First-principles data

Within hybrid DFT (HSE06), a (001)-oriented surface of VTiInF6 (space group C2/c) (terminated by a half-occupied layer of In, with 3 F beneath, from the bulk band edges) is found to have an electron affinity (EA) of 2.03 eV.

A (010)-oriented surface of PdSe2O6 (space group P21/c) (O-terminated, with O, Se, O and Pd beneath, from the bulk band edges) was studied in hybrid DFT (HSE06), where its electron affinity (EA) equals 7.75 eV.

Within DFT (r2SCAN), a (10-11)-oriented surface of Laves phase Fe3U2Ge (terminated by a half-occupied layer of UFe, with Ge beneath and, on the other side, terminated by a half-occupied layer of UFe, with U beneath) is found to have a mean specific surface energy of 1.75 J m⁻² and a mean direction-averaged surface stress (tensile positive) of 1.2 N/m.

Within r2SCAN with HSE06 band edges, F on the Se site in Zn2Sr2O2SeS (space group P3m1) (at the defect's most favorable μ limit) (remark: further charges may be stable) is found to have a formation energy (EF = Eg/2) of 1.55 eV.

Within r2SCAN+rVV10 with HSE06 band edges, interstitial H in MgBa2As2 (space group Cmc21) (at the defect's most favorable μ limit) is found to have a defect formation energy of the +1 charge state for EF at the valence band edge of 0.45 eV and a defect formation energy of the -1 charge state for EF at the valence band edge of 1.89 eV.

Within hybrid DFT (HSE06), Pb on the Bi site in Cu2BiLaO2Se2 (space group P4mm) is found to have an acceptor ionization energy (-/0) of 0.01 eV and a (-/0) CTL below the CBM of 1.00 eV.

Within r2SCAN with HSE06 band edges, interstitial Sr in SrAlF5 (space group P21/c) (remark: further charges may be stable) is found to have an unpaired electron number in the q = +2 state of 0.00, an unpaired electron number in the q = +1 state of 1 and an unpaired electron number in the q = 0 state of 2.

Cl on the S site in P2TeS6 (space group R3) (9b (-0.01 0.31 0.97), allowed μi giving the lowest defect E_form) was studied in r2SCAN+rVV10 with HSE06 band edges, where its defect formation energy of the +1 charge state for EF at the valence band edge equals -0.09 eV, its defect formation energy of the 0 charge state for EF at the valence band edge equals 1.00 eV and its defect formation energy of the -1 charge state for EF at the valence band edge equals 2.27 eV.